Computed values

formula & system & theory & remark & shorter forming-or-breaking Mo-Br distance at the TS [Å] & larger reactive Mo-Br separation at the transition state [Å] & reacting Mo-Mo distance at the TS [Å] \\
\hline
bare Mo(110) & reaction MoO2Br2 → MoO2Br* + Br* at a full inhibitor layer of acetic acid (bound by AcOH → C2H3O* + O* + ½ H2; 3.9 per nm²), less one molecule per cell,, 1.54 nm² cell & r2SCAN+rVV10 & an unconfirmed saddle & 3.08 & 3.54 & 4.23 \\